First-principles data

CsAgF3 (Cmmm) by r²SCAN -> a-axis length 8.933 Å, lattice parameter b 8.933 Å, c-axis length 4.378 Å
Cu3Nb2O8 (P-1), point defect Cl_O (site 3 of 4), dopant: Cl, 6.25% by r²SCAN (remark: not the ground state) -> a-axis length 5.315 Å, lattice parameter b 5.564 Å, c-axis length 6.124 Å, mean dopant–neighbour distance over the 3 closest atoms 2.343 Å, ΔV/V (per-atom volumes) 4.976 %
La2Pd4BiSb3 (P-4m2), Cu substituting for Pd (site 2 of 3), 1 in 16 by r²SCAN -> a-axis length 4.655 Å, c-axis length 10.79 Å, mean dopant–neighbour distance over the 4 closest atoms 2.650 Å, ΔV/V (per-atom volumes) -0.264 %
NbFe2In (Fm-3m) by r²SCAN -> a-axis length 6.088 Å, calculated density 9.402 g/cm3, average nearest-neighbour interatomic distance 2.636 Å, minimum nearest-neighbour distance 2.636 Å
Na2H4BO4Cl (P4/nmm), point defect I_Cl, site fraction 1/4 by r²SCAN -> a-axis length 7.368 Å, c-axis length 4.813 Å, ΔV/V (per-atom volumes) 4.406 %
HfTeSe4 (C2/m) by r2SCAN+D3(BJ) -> a-axis length 13.99 Å, lattice parameter b 3.835 Å, c-axis length 6.790 Å, calculated density 6.455 g/cm3, average nearest-neighbour interatomic distance 2.701 Å, lattice parameter β (conventional cell) 118.5 degrees
Cs3Na3As2 (R-3m) by r²SCAN -> a-axis length 6.736 Å, c-axis length 24.92 Å, calculated density 3.142 g/cm3, average nearest-neighbour interatomic distance 3.192 Å, Na–neighbour distance averaged over the 2 closest atoms 2.840 Å
CrN (I4/mmm), Mn substituting for Cr, 1 in 16 by r²SCAN -> a-axis length 2.942 Å, c-axis length 4.125 Å, mean dopant–neighbour distance over the 6 closest atoms 2.064 Å, ΔV/V (per-atom volumes) 0.018 %
ZrCuSiAs-type LaZnAsO (P4/nmm), Cd substituting for Zn, 1 in 8 by r²SCAN -> a-axis length 4.109 Å, c-axis length 9.133 Å, mean dopant–neighbour distance over the 8 closest atoms 2.802 Å, ΔV/V (per-atom volumes) 1.227 %
NbMoS3Se (P1), point defect I_Se, site fraction 1/6 by r2SCAN+D3(BJ) -> a-axis length 3.302 Å, lattice parameter b 5.718 Å, c-axis length 6.463 Å, mean dopant–neighbour distance over the 3 closest atoms 2.776 Å, ΔV/V (per-atom volumes) 1.755 %
MgSiPAs (I212121), point defect Se_As, site fraction 1/10 by r²SCAN -> a-axis length 5.742 Å, lattice parameter b 5.848 Å, c-axis length 10.54 Å, mean dopant–neighbour distance over the 4 closest atoms 2.564 Å, ΔV/V (per-atom volumes) 0.205 %
Hf4InGaN2 (P-6m2), point defect P_N, site fraction 1/8 by r²SCAN -> a-axis length 3.265 Å, c-axis length 14.33 Å, mean dopant–neighbour distance over the 6 closest atoms 2.409 Å, ΔV/V (per-atom volumes) 2.976 %